r²SCAN+rVV10 run on Nb3Mo3AlSn (R3), (12-32) surface finished: specific surface energy = 2.76 J/m^2